Computed values

tetragonal GdMnFeSi2 in I-4m2 / DFT-r2SCAN (remark: doubtful) / calculated energy gap 0.0 eV
Ga5P3AsSb in R3m, on the lattice of In5P3AsSb / DFT-r2SCAN / calculated energy gap 0.0 eV
hexagonal NbAuAl in P63/mmc / r²SCAN+SOC / calculated energy gap 0.0 eV
tetragonal Ni2CrS4 in I-42m / PBEsol+DMFT / calculated energy gap 0.0 eV
cubic GaAs2 in Pa-3 / DFT-HSE06 / calculated energy gap 0.0 eV
trigonal Rb2TiCl6 in P-3m1, on the lattice of Cs2TiCl6 / DFT-PBEsol / calculated energy gap 2.2 eV
BaTa2O6 in P-31m, +1.5% biaxial strain in the (11-20) plane / mBJ / calculated energy gap 5.6 eV; vs expt.: unstrained BaTa2O6 (orthorhombic): band gap 4.1 eV
rhombohedral La2InGaO6 in R-3 / DFT (LDA) / calculated energy gap 3.2 eV